{"formula": "gaseous OF⁺", "case": "triplet, cation of: oxygen monofluoride", "xc": "ωB97X-D3(BJ)", "O Hirshfeld charge [e]": 0.58, "F Hirshfeld charge [e]": 0.42, "Hirshfeld spin density on O": 1.48, "Hirshfeld spin density on F": 0.52}
{"formula": "gaseous HOBr", "case": "name: hypobromous acid", "xc": "ωB97X-D3(BJ)", "O Hirshfeld charge [e]": -0.23, "H Hirshfeld charge [e]": 0.18, "Br Hirshfeld charge [e]": 0.05}
{"formula": "gaseous HOBr⁻", "case": "doublet, in loosely held pieces, anion of: hypobromous acid", "xc": "ωB97X-D3(BJ)", "O Hirshfeld charge [e]": -0.28, "H Hirshfeld charge [e]": 0.09, "Br Hirshfeld charge [e]": -0.81, "Hirshfeld spin density on O": 0.96, "Hirshfeld spin density on H": 0.04, "Hirshfeld spin density on Br": 0.00}